Computed values

PBEsol ΔSCF on r2SCAN+rVV10 geometries run on amorphous SiO2 after drying, with 1.4 free OH/nm² and exposed, strained Si centers, surface O atom (bonded to 2 Si, and to Hf of the adsorbate; 2.4 Å below the adsorbate-free surface's top heavy atom) beside reacted Hf(OMe)4 (split into C3H9HfO3 (on O and Si) and CH3O (on Si)), coverage 0.69 × 10¹⁴ cm⁻² (remark: its lab check passed, but had no case like this; one small patch, and a learned potential made the glass; the surface is metastable, as it has a lower form; other products may be lower) finished: core-level O 1s binding energy (from the vacuum level of the adsorbate-free surface, calibrated to one measured line) = 538.43 eV, core-level O 1s binding-energy shift (relative to the substrate's own line) = 0.25 eV